Simulation summary

formula  symmetry  theory  result  experimental value
monoclinic As2Te3  P21/c  HSE06+D3  computed minimum direct energy gap 0.84 eV; computed band gap including spin-orbit coupling 0.57 eV; density ρ 6.47 g/cm3; formation energy with respect to competing phases 35 meV per atom  band gap = 1.0 eV, density = 6.1 g/cm³
tetragonal I7Na2RbTl4  I4/mmm  HSE06  magnetic moment 0.00 μB per atom  -
cubic Mo2TaTi  Fm-3m  r2SCAN  formation enthalpy -0.10 eV/atom  -
monoclinic S6SnZn5  C2/m  r2SCAN+rVV10  density ρ 4.31 g/cm3; formation energy with respect to competing phases 29 meV per atom; cohesive energy Ec 3.40 eV/atom  -